First-principles data

[DFT-r2SCAN] Co2Pt [I4/mmm]: average volume per atom = 12 Å³/atom
[r2SCAN+rVV10] Hg2InAlCl4 [Cm]: average volume per atom = 29 Å³/atom
[DFT-r2SCAN] La4ScIn5 [P4/mmm]: average volume per atom = 29 Å³/atom
[r2SCAN+rVV10] Sr2OSe [P4/nmm]: average volume per atom = 24 Å³/atom
[DFT-r2SCAN] KAs4O6(N3) [P6/mmm]: average volume per atom = 16 Å³/atom
[DFT-r2SCAN] La2InSn8 [P4/mmm]: average volume per atom = 29 Å³/atom
[r2SCAN+U] Bi2MnFeO6 [P1]: average volume per atom = 13 Å³/atom
[r2SCAN+rVV10] HgGaTeCl [P3m1]: average volume per atom = 32 Å³/atom
[DFT-r2SCAN] Fe8Al2Si [C2/m]: average volume per atom = 12 Å³/atom
[DFT-r2SCAN] InAl2SnS6 [C2/c]: average volume per atom = 22 Å³/atom
[DFT-r2SCAN] K4As2O5 [Cm]: average volume per atom = 19 Å³/atom
[DFT-r2SCAN] Ca2Zn3Al4Sn [P-4m2]: average volume per atom = 20 Å³/atom